First-principles data

crystal	space group	system	observed	method	remark	conduction-band effective mass [m_e]
scandium oxide (Sc$_2$O$_3$)	Pbca, orthorhombic	+3.6% biaxial strain in the (100) plane	-	HSE06	doubtful: the result may have an error that comes from the set-up or the analysis	2.67
C$_{10}$H$_9$BrClNO$_2$	P2$_1$, monoclinic	at 2 GPa	-	r2SCAN+rVV10+SOC	-	2.97
MgZn4Se4Te	Imm2	-	-	mBJ	-	0.20
C$_{14}$H$_{12}$O$_8$S$_4$	P$\bar{1}$, triclinic	-	-	LDA	-	3.15
GeSi$_5$	P$\bar{3}$m1, trigonal	-	-	PBEsol	doubtful: the gap is so narrow that the bands may be inverted	0.27
MgBe$_3$Ge$_4$P$_8$	C2, monoclinic	-1.5% biaxial strain in the (001) plane	-	HSE06	doubtful	0.33
potassium azide (KN$_3$)	R$\bar{3}$m, rhombohedral	-	-	HSEsol	-	1.02
SrPbIn2Al2Te8	P422	-	-	r2SCAN	-	0.19
K$_3$SF	Pm$\bar{3}$m, cubic	-	-	PBEsol	-	0.32
C$_3$H$_6$N$_8$	P$\bar{1}$, triclinic	at 2 GPa	-	r2SCAN+D3(BJ)	doubtful	4.23
ScGaBr$_6$	Fm$\bar{3}$m, cubic	-	-	r2SCAN	doubtful	0.25
Rb$_2$SeCl$_4$Br$_2$	I4/mmm, tetragonal	-	-	PBEsol	-	0.45
Li$_2$MgBeN$_2$	R3m, rhombohedral	-	-	r2SCAN	-	0.38
TiRuAl2	F-43m	+2.25% biaxial strain in the (111) plane, other dimensions held	-	vdW-DF-C09	-	0.39
K2SCl4Br2	I4/mmm	-	-	PBEsol	-	0.40
carbon diselenide (CSe$_2$)	Cmce, orthorhombic	-	-	rVV10	-	1.02
ordered Mo$_{0.5}$W$_{0.5}$S$_{1.75}$Te$_{0.25}$	P3m1, trigonal	+1.6% uniaxial strain along [11-20]	-	rev-vdW-DF2	doubtful: the gap is so narrow that the bands may be inverted	0.44
SrReF$_6$	R$\bar{3}$m, rhombohedral	-	-	r2SCAN	doubtful: two programs disagree under PBEsol	4.84
Ga$_3$AlBN$_5$	R3m, rhombohedral	-	-	r2SCAN	-	0.25
Sr$_2$BiTaO$_6$	Fm$\bar{3}$m, cubic	-	-	SCAN	-	0.59
SrAl2TiO6	R32	-	-	PBEsol	doubtful	1.51
ZrSn$_2$S$_6$	P$\bar{3}$1m, trigonal	-	-	WC	-	0.49
C$_{12}$H$_{14}$N$_4$O$_6$Zn	P$\bar{1}$, triclinic	-	-	r2SCAN+D3(BJ)	-	1.77
C$_{14}$H$_4$Br$_6$N$_4$	P$\bar{1}$, triclinic	-	-	HSE06+D3(BJ)	doubtful	5.18
strontium stannate (SrSnO$_3$)	Imma, orthorhombic	+3.6% uniaxial strain along [010]	-	mTASK	-	0.32
ordered Ba$_{0.5}$Sr$_{0.5}$Se$_{0.75}$Te$_{0.25}$	Pmmm, orthorhombic	+2% biaxial strain in the (001) plane	-	r2SCAN	doubtful	0.40
C$_2$H$_6$Zn	P2$_1$/c, monoclinic	at 1 GPa	-	r2SCAN+rVV10	-	1.77
KB$_2$BiO$_6$	R$\bar{3}$, rhombohedral	-	-	SCAN	-	1.04
Pb$_3$Cd$_2$Se$_5$	R$\bar{3}$m, rhombohedral	+2% uniaxial strain along [11-20], other dimensions held	-	PBEsol	doubtful: the gap is so narrow that the bands may be inverted	0.17
C$_{18}$H$_{16}$N$_2$O$_4$	P$\bar{1}$, triclinic	-	-	r2SCAN+D3(BJ)	doubtful	2.98
SnSiSSe3	P21/m	-	-	MVS	-	0.41
krypton (Kr)	P6$_3$/mmc, hexagonal	at 1 GPa	Kr (solid, Fm-3m) at ambient pressure: electron mass = 0.5 m_e (from Wannier series of methyl iodide impurity, impurity absorption spectra)	rVV10	-	0.39